* ordered Ge₀.₇₅Si₀.₂₅ (C2/m): GGA-PBEsol closest contact distance among atoms other than hydrogen 2.387 Å
* TaNbO₅ (Pmn2₁): HSE06@PBE calculated band gap 4.07 eV